Calculated properties

With r²SCAN, we obtain for SrCuTeF (P4/nmm) a magnitude of the Cu quadrupole coupling constant of 2.34 MHz, a max. NQR freq. (Cu) of 1.17 MHz, a tellurium electric field gradient (V$_{zz}$) of 1.69 ×10²¹ V/m², an EFG asymmetry (Te) of 0.00, a fluorine electric field gradient (V$_{zz}$) of -0.153 ×10²¹ V/m² and an EFG asymmetry (F) of 0.00. Calculations on NiClF$_3$ (P1, #1) with r2SCAN+U+rVV10 yield a valence-band density-of-states effective mass of 12 m0, a hole effective density of states (Nv) at 300 K of 1e+21 cm^-3 and a valence-band separation E$_{v1}$ − E$_{v2}$ within the VBM spin channel of 0.05 eV.